Nd-Ni-Rh compound Nd₂Ni₂Rh in Cmce | r²SCAN | formation enthalpy: -0.44 eV/atom
Li-Sr-Ni compound Li₂Sr₂Ni₁₅ in R3̄m, (101̄1) surface | the study of adsorption in HSE06+D4 (starting from r²SCAN's structures) | E_ads(H) from HSE06+D4: -0.84 eV | ΔE_ads(CO) at the HSE06-D4 level: -2.03 eV | hydrogen adsorption energy minus CO adsorption energy from HSE06 with the D4 dispersion correction: 1.19 eV